A C atom (bonded to 3 F and C; C-F 1.32 to 1.37 Å, C-C 1.54 Å) of intact adsorbed hexafluoroacetylacetone (enol) on clean MgO(100) (0.71 nm⁻² coverage) was studied in r2SCAN ΔSCF on r2SCAN+rVV10 geometries (remark: not checked against measurements; at best metastable, as a reacted form is lower; a bond of the surface opens), where its initial-state part of the C 1s shift (relative to C bonded to 3 F and C in gaseous Hhfac, 1.32, 1.34, 1.35 and 1.54 Å from its heavy neighbours) equals -0.86 eV.
A C atom (in C12H10Co2O6; bonded to O, C and 2 Co) of reacted dicobalt hexacarbonyl tert-butylacetylene (rearranged) on bare monoclinic HfO2(-111) (coverage 0.76 per nm²) was studied in r2SCAN ΔSCF on r2SCAN+rVV10 geometries (remark: not checked against measurements; other products may be lower), where its initial-state part of the C 1s shift (relative to C bonded to O and Co in gaseous CCTBA, a mean over 6 such atoms) equals 0.35 eV.
A C atom (bonded to O and Mo; one of 4 alike) of intact adsorbed Mo(CO)6 on bare hexagonal La$_2$O$_3$(0001) surface (0.83 nm⁻² coverage) was studied in r2SCAN ΔSCF on r2SCAN+rVV10 geometries (remark: not checked against measurements; a bond of the surface opens), where its initial-state part of the C 1s shift (relative to C bonded to O and Mo in gaseous hexacarbonylmolybdenum) equals -0.99 eV.
Within PBEsol ΔSCF on HSE06 geometries, a C atom (bonded to 3 Si at 1.77 to 1.78 Å; 2.1 Å from the defect's centre; 5.7 Å into the 4H-SiC from the interface at the C face (000-1) of 4H-SiC) (the lower in binding energy of 2 such) at a Si vacancy (charge -3; spin moment 1 μB; 6.4 Å into the 4H-SiC from the interface at the C face (000-1) of 4H-SiC) in a stack of SiO$_2$/4H-SiC stack with (0001) and (000-1) interfaces (remark: atoms' shifts narrowly missed their lab check; one small model of the interface) is found to have a ΔE$_{init}$(C 1s) relative to the mean binding energy inside defect-free 4H-SiC of -2.46 eV and a C 1s binding energy shift due to final-state effects, relative to the average inside the 4H-SiC with the defect absent of -0.40 eV.
Within r2SCAN ΔSCF on r2SCAN+rVV10 geometries, a C atom (bonded to O and Co; one of 2 alike) of intact adsorbed CoCp(CO)2 on hydroxylated (-111) face of monoclinic-phase ZrO$_2$ bearing 4.5 bridging OH groups per square nanometer (0.75 nm⁻² coverage) (remark: not checked against measurements) is found to have an initial-state part of the C 1s shift (relative to C bonded to O and Co in gaseous CoCp(CO)2) of 0.79 eV.
Within r2SCAN ΔSCF on r2SCAN+rVV10 geometries, a C atom (in C3H10NSi; bonded to 3 H and Si; one of 3 alike) of the adsorbed product of the step SiMe3(NHSiMe3) → SiMe3* + NHSiMe3* on bare TiN(100) (coverage 0.86 per nm²) (remark: not checked against measurements; the program warned about the relaxation's electronic state; the product may have lower forms) is found to have an initial-state part of the C 1s shift (relative to C bonded to 3 H and Si in gaseous SiMe3(NHSiMe3), after adding the adsorbate-free surface's work function) of -0.08 eV.
A C atom (bonded to O and Mo, and to N of the surface; C-O 1.33 Å, C-Mo 2.22 Å, C-surface N 1.35 Å) of intact adsorbed Mo(CO)6 on bare AlN(10-10) (coverage 1.08 per nm²) was studied in r2SCAN ΔSCF on r2SCAN+rVV10 geometries (remark: not checked against measurements; a bond of the surface opens), where its initial-state part of the C 1s shift (relative to C bonded to O and Mo in gaseous hexacarbonylmolybdenum) equals -0.75 eV.